First-principles data

| Compound | Space group | System | Theory | Remark | Result | experiment |
|---|---|---|---|---|---|---|
| AlSe | R-3m | - | r²SCAN | - | conduction-band density of states effective mass 1.05 mₑ; DOS effective mass m_d* for holes 1.15 mₑ; averaged hole mass from the r2SCAN meta-GGA 0.51 mₑ; closest approach in energy of the next band to the lowest conduction band in the vicinity of the CBM 1.22 eV; minimum directional electron effective mass 0.35 mₑ; electron effective mass in the heaviest direction 0.51 mₑ | - |
| tetragonal Ti5In2Al | I4/mmm, tetragonal | - | r²SCAN | - | atomic volume 18.0 Å³ per atom | - |
| SrNi2Ge | P63/mmc | (10-10) surface, slab: large | r²SCAN | - | r²SCAN adsorption energy of N -1.21 eV; r²SCAN adsorption energy of O -1.19 eV; E_ads(N) − E_ads(O) (r2SCAN) -0.02 eV | - |
| orthorhombic Ba3AlSb3 | Cmce, orthorhombic | - | r²SCAN | - | atomic volume 39.2 Å³ per atom | - |
| Bi2ZnB2O7 | Pba2 | - | HSE06 | - | computed VBM–CBM gap 3.73 eV | Bi2ZnB2O7 (phase not stated): band gap 3.03 eV |
| monoclinic In24VAs7O56 | C2, monoclinic | - | r²SCAN | - | mass density 6.96 g/cm3; formation energy with respect to competing phases 30 meV per atom; cohesive energy 4.45 eV/atom | - |
| Sr2MnSi2O7 | P-421m | - | HSE06 | - | heat of formation -2.94 eV/atom | - |
| Ba12V4O19 | P4/m | - | r²SCAN | - | shear elastic modulus 35 GPa; Young's modulus 91 GPa | - |
| orthorhombic CaGa2B2O7 | Cmcm, orthorhombic | (110) surface | r²SCAN | - | IP 6.82 eV | - |
| Nb3Te | Pm-3n | interstitial F | r²SCAN | - | F–host binding energy for a single guest atom 1.40 eV; effective volume of one added fluorine atom 15.8 Å³; change in total cell magnetisation on addition of one fluorine atom 0.00 Bohr magnetons | - |
| hexagonal BaLa3Se4 | P63/mmc, hexagonal | (0001) surface | r²SCAN+rVV10 | - | surface energy 0.94 J/m^2 | - |
| orthorhombic K2Th2Se5 | Cmce, orthorhombic | - | HSE06 | - | computed E_g (direct) 1.48 eV; computed E_gap with SO coupling 1.25 eV | - |
| orthorhombic LaIrCu | Imma, orthorhombic | (011) surface | r²SCAN | - | surface energy 1.23 J/m^2 | - |
| MnPd3Cu4 | Immm | (010) surface | r²SCAN | - | surface energy 1.70 J/m^2 | - |
| hexagonal Zr6NiGa2 | P-62m, hexagonal | - | r²SCAN | - | heat of formation -0.45 eV/atom | - |
| orthorhombic CaPdIn | Pnma, orthorhombic | - | r²SCAN | - | shear elastic modulus 25 GPa; Young's modulus 66 GPa | - |
| monoclinic Mg2Te3O8 | C2/c, monoclinic | (110) surface | G0W0 from r²SCAN, with the vacuum from r²SCAN | about 0.3 eV less on a face of like energy | G0W0 electron affinity 2.11 eV; ionisation energy of the most stable surface (G₀W₀) 7.72 eV | - |
| tetragonal ScNbSi | P4/nmm, tetragonal | - | revTPSS | - | mass density 5.02 g/cm3; electronic density of states at the Fermi level N(E_F) 1.12 per eV per atom | - |
| monoclinic lanthanum dititanate | P21, monoclinic | O self-interstitial | the study of a defect (r²SCAN, against HSE06's band edges) | - | mid-gap defect formation energy in the most favourable chemical-potential limit 1.87 eV; interstitial formation energy at mid-gap (elemental reference) 0.77 eV | - |
| tetragonal Nb6RuZn | P4/mmm, tetragonal | (113) surface | r²SCAN | - | work function Φ 4.20 eV | - |
| α-lithium oxide | - | - | an optimally tuned hybrid (PBE-based) | - | computed optimally tuned hybrid-functional separation between the lowest direct gap and the fundamental gap 0.54 eV; optimally tuned short-range exact-exchange fraction 34.8 %; spread of the Wannier function used for tuning 0.92 Å² | - |
| Zn2SiO4 | I-42d | Li on Zn's site | r²SCAN, against HSE06's band edges | - | defect acceptor level above the valence band edge 1.37 eV; deepest defect energy level (above the VBM or below the CBM, whichever is closer) 1.37 eV | - |
| monoclinic Nb3SeS3 | P21/m, monoclinic | - | r²SCAN+rVV10 | - | magnetic moment per atom 0.00 Bohr magnetons per atom | - |
| orthorhombic potassium metavanadate | Pbcm, orthorhombic | - | r²SCAN | - | shear elastic modulus 11 GPa; Young's modulus 31 GPa | - |
| tetragonal Ag16Be8SnSi7Te32 | I-4, tetragonal | - | HSEsol | - | atomic volume 27.4 Å³ per atom | - |
| tetragonal Ta5Nb2 | I4/mmm, tetragonal | (112) surface | r²SCAN | - | surface energy 2.66 J/m^2 | - |
| TiTa8 | I4/mmm | - | PBEsol | - | magnetic moment per atom 0.00 Bohr magnetons per atom | - |
| tetragonal Pd3As | I-4, tetragonal | - | r²SCAN | - | atomic volume 15.3 Å³ per atom | - |
| hexagonal Y5Sn3 | P63/mcm, hexagonal | - | r²SCAN | - | average energy of a set of vacancies 1.83 eV | - |
| tetragonal RbGaTe2 | I4/mcm, tetragonal | - | HSE06 | - | heat of formation -0.82 eV/atom | - |
| triclinic Sc17AlMo3O36 | P1, triclinic | - | r²SCANh | - | heat of formation -3.48 eV/atom | - |
| cubic Tl2Ti2O7 | Fd-3m, cubic | (211) surface | r²SCAN | - | surface energy 0.80 J/m^2 | - |